DFT results

## a-InGaZnO<sub>4</sub>, O atom (bonded to 2 Ga and 1 Zn; 3.66 Å from the defect) at interstitial H (charge +1; as a hydroxyl; nearest metals Zn at 2.5 Å, Zn at 2.5 Å, In at 2.6 Å, Zn at 2.7 Å and Ga at 3.1 Å)
HSE06 on r2SCAN geometries results
remark: such values missed their lab check; a learned potential made the glass; includes a lasting rearrangement of the glass
oxygen-17 quadrupolar coupling C_Q: 5.34 MHz

## clean TiN(100) surface, ordered monolayer of the carboxylic acid C13H26O2 (R-COOH → RCOO* + ½ H2, R = dodecyl), 3.2 molecules/nm², 2 per cell
r2SCAN+rVV10 on rev-vdW-DF2 geometries results
remark: not checked against measurements
SAM formation energy per molecule vs the unfunctionalized surface and gas-phase precursor (negative if exothermic): -3.39 eV
work function Φ of the uncoated substrate: 2.79 eV

## orthorhombic SrLiGe<sub>2</sub> [Pnma], r2SCAN-relaxed structure, b < a < c
LAK results
Sharvin conductance per unit area through the (111) plane: 0.271 ×10¹⁵ S/m²

## VO(H<sub>2</sub>O<sub>2</sub>)(O<sub>2</sub>)<sub>2</sub>⁻ (aq), roughly pentagonal pyramidal, singlet, ligand bound by 4 O and 1 OH, protonated at O and coordinated O; ligand, in any protonation state: peroxide
B3LYP-D4/C-PCM with no outer waters results
highest harmonic vibrational frequency: 3665 cm-1

## N(CH<sub>3</sub>)<sub>2</sub>* → CH<sub>3</sub>NCH<sub>2</sub>* + H* on Cu(111)
harmonic transition-state theory on RPBE//rev-vdW-DF2 results
log₁₀ of the forward rate constant k<sub>f</sub> (s⁻¹) at 200 °C: 4.4
log₁₀ of the forward rate constant k<sub>f</sub> (s⁻¹) at 300 °C: 6.0
log₁₀ of the forward rate constant k<sub>f</sub> (s⁻¹) at 400 °C: 7.2
log10 k<sub>b</sub> (s⁻¹ per site, unit coverages) at 300 °C: 4.5

## SiO<sub>2</sub> (amorphous), one He atom, at the bottleneck of one simulation cell, within a ring of 9 Si and 9 O, centered 2.24 Å from the nearest atom of the unperturbed glass, shortest contact He···O 2.34 Å
PBE0-D3(BJ) on r2SCAN+rVV10 geometries results
remark: not checked against measurements; a learned potential made the glass
energy barrier for permeation from the gas phase to the highest saddle point on the most favourable path through the glass: 0.19 eV
diffusion energy barrier ΔE<sub>diff</sub> (top of the easiest pathway through the glass, with the lowest-energy site as zero): 0.23 eV

## gaseous SiH3(OPh)⁺, doublet, cation of: (phenoxy)silane
ωB97X-D3(BJ) results
vibrational zero-point energy: 3.291 eV

## Si(100)-(2×1) with the dangling bond of each dimer atom saturated by Cl, band of the Si-Cl stretch of Cl bonded to Si (mixed with the motion of the slab's own bonds; the higher in wavenumber of 2 such; one mode per cell), slab model with a cell area of 1.2 nm²
r2SCAN+rVV10 results
wave number (harmonic): 589 cm-1

## clean (110) surface of molybdenum, etch step CH3F(g) → CH3 (on 3 Mo) + F (on 3 Mo) (CH3F breaking its C-F bond), in-plane supercell area: 1.12 nm2
RPBE//r2SCAN+rVV10 results
remark: not checked against measurements; its electronic state is in doubt
binding energy of the reactant on the surface before reaction (negative if bound): 0.10 eV

## hydroxylated monoclinic HfO2(-111), with 2.3 terminal OH and 2.3 bridging OH per nm², reaction O-H* + AlMe2Cl → O-AlMeCl* + CH4 (first ligand exchange), computational cell spanning 1.31 nm^2
r2SCAN+rVV10 results
saddle-point distance R(H···C) of the bond formed in the reaction: 1.53 Å
saddle-point distance R(Al···O) of the bond formed in the reaction: 1.89 Å
TS bond length of the scissile O-H bond: 1.14 Å
TS bond length of the scissile Al-C bond: 2.17 Å
lower bound on the imaginary barrier frequency ω‡: 1014 cm-1

## TaN [P-6m2], WC-type structure, under a constant hydrostatic pressure of 4 GPa, in tension along [0001], other stresses relaxed, stress and strain counted from the hydrostatic state
r²SCAN results
remark: past the first instability in r2SCAN
minimum acoustic wave modulus ρv_min² (17.5% strain in tension): 47.5 GPa
minimum acoustic wave modulus ρv_min² (27.5% strain in tension): -43.4 GPa

## bare bixbyite In2O3(111), surface O atom (bonded to 3 In, and to Si of the adsorbate; 0.1 Å above the adsorbate-free surface's top heavy atom) beside the adsorbed product of the step SiMe3(NMe2) → SiMe3* + NMe2*, coverage 0.56 per nm²
r2SCAN on r2SCAN+rVV10 geometries results
remark: the product may have lower forms
Bader charge on O in the ground state: -1.47 e
O Bader charge (core-hole state, incl. hole charge): -0.90 e

## clean tungsten (110) surface, TiCl4 adsorbed, 1.13 nm² periodic slab model
r2SCAN+rVV10 results
shortest titanium–tungsten distance, from the molecule to the surface: 2.70 Å
shortest chlorine–tungsten distance, from the molecule to the surface: 2.50 Å
maximum Ti-Cl bond elongation upon adsorption: 11 %
sum of the Bader net atomic charges over the adsorbed molecule: -1.04 e

## clean ruthenium (0001) surface, reaction Ru(dmbd)(CO)3 → Ru(dmbd)(CO)2* + CO* (Ru(dmbd)(CO)3 = tricarbonyl(2,3-dimethylbutadiene)ruthenium) at a full inhibitor layer of butylphosphonic acid (bound by BuPO3H2 → PC4H10O3* + ½ H2; 5.7 per nm²), 1.57 nm² supercell, gas pressure 10 Pa
transition-state theory on r2SCAN+rVV10 results
remark: not checked against measurements; a surface atom is drawn up, over an unknown barrier; from a constrained structure, not a true saddle; includes a rearrangement of the surface; other bonds change too; the final products' energy is unknown; the reference layer relaxed to a lower form; the top may be a constrained point on the way into the layer; with estimated vibrations
common logarithm of the net per-site reaction rate in s⁻¹ at 150 °C, competition from other reactions ignored: -71.8
common logarithm of the net per-site reaction rate in s⁻¹ at 250 °C, competition from other reactions ignored: -58.6
common logarithm of the net per-site reaction rate in s⁻¹ at 350 °C, competition from other reactions ignored: -49.6

## regular network O atom close to the interface of amorphous HfO<sub>2</sub> on amorphous InGaZn<sub>4</sub>O<sub>7</sub>, 0.2 Å into the amorphous HfO2 from interface 1, total charge +1, reaction: O-H → H on another O, sought towards the channel's middle
HSE results
remark: one path at one site in one model; not checked against measurements
E<sub>a</sub> (forward): 0.45 eV
reverse activation energy: 0.37 eV
ΔE = E<sub>final</sub> − E<sub>initial</sub>: 0.08 eV

## amorphous ternary oxide containing indium and zinc in a mole ratio of 1 to 2, O atom (neighbours Zn at 2.00 Å (which has 4 O), In at 2.05 Å (5 O), In at 2.10 Å (5 O); 2.54 Å from the defect) at an O vacancy holding one H (charge +1; as H on metal; the missing O was bonded to 2 In and 2 Zn; nearest metals Zn at 2.0 Å, Zn at 2.1 Å, In at 2.1 Å, In at 2.4 Å and Zn at 3.4 Å)
HSE06 ΔSCF on r2SCAN geometries results
remark: not checked against measurements; a learned potential made the glass; without the cell's charged background, about 0.2 eV higher per unit of positive charge
O 1s core-level shift (CLS) from the mean O binding energy in the pristine film: 0.04 eV